DFT results

The 193Ir Mössbauer spectrum of ZrIrCu2 [I4/mmm] was studied in DFT-r2SCAN, where its Ir quadrupole splitting equals -4.72 mm/s, its principal component of the electric field gradient at the iridium site equals -30.6 ×10²¹ V/m² and its asymmetry parameter of the electric field gradient at Ir equals 0.00.
Within DFT-r2SCAN, NaBaIrF6 [P312] is found to have a principal component of the electric field gradient at the iridium site of 0.117 ×10²¹ V/m², an asymmetry parameter of the electric field gradient at Ir of 0.00, an unsigned quadrupole coupling constant (QCC) of Ir of 2.30 MHz and a max. NQR freq. (Ir) of 1.15 MHz.